C6H18SSi2 (space group C2/c, No. 15) | r2SCAN+rVV10 (remark: doubtful) | hole effective mass (harmonic mean over directions): 3.696 mₑ
Pb2Cd2SnSe5 (space group R-3m), R-3m order with 25% unlike pairs | DFT-PBEsol (remark: doubtful: the gap is so narrow that the bands may be inverted) | hole effective mass (harmonic mean over directions): 0.353 mₑ
barium strontium thallium iodide (BaSrTl2I6) (space group R3, No. 146), +4.5% uniaxial strain along [0001] | DFT (r2SCAN) | hole effective mass (harmonic mean over directions): 0.888 mₑ | median optical transition energy: 6.226 eV | energy relative to the unstrained structure: 1.962 meV atom⁻¹ | uniaxial stress (tension positive): 0.300 GPa
BiAlPAs (space group Cm, No. 8) | DFT (r2SCAN) (remark: doubtful: the gap is so narrow that the bands may be inverted) | hole effective mass (harmonic mean over directions): 0.587 mₑ
Cs3SO4H (space group P-43m), +2% uniaxial strain along [111], other dimensions held | TASK | hole effective mass (harmonic mean over directions): 0.728 mₑ
HgZn5STe3Se2 (space group Pm, No. 6) | TASK | hole effective mass (harmonic mean over directions): 0.330 mₑ
scheelite-type zirconium germanate, -1.5% biaxial strain in the (001) plane | TM (remark: doubtful) | hole effective mass (harmonic mean over directions): 1.477 mₑ
yttrium tantalate (space group Cmc2_1, No. 36) | revTPSS | hole effective mass (harmonic mean over directions): 2.064 mₑ